When orthorhombic Mg2Cu (space group Fddd) ([010] axis strained uniaxially by +1%) is calculated with LDA, the mean density of states in a window of roughly ±0.4 eV centred on EF is 0.313 states/eV per atom.
We ran LDA on ZrW2MoSe8 (space group P-6m2) and found that its mean density of states in a window of roughly ±0.4 eV centred on EF is 0.196 states/eV per atom.
We ran LDA on monoclinic Ni5Ge3 (space group C2/c) ([001] axis strained uniaxially by +2%) and found that its mean density of states in a window of roughly ±0.4 eV centred on EF is 0.511 states/eV per atom, its total energy per atom referenced to zero strain is 2.656 meV atom⁻¹ and its axial stress under uniaxial loading (tensile positive) is 3.577 GPa.
We ran r²SCAN on rhombohedral La2Mg17 (space group R-3m) and found that its mean density of states in a window of roughly ±0.4 eV centred on EF is 0.435 states/eV per atom.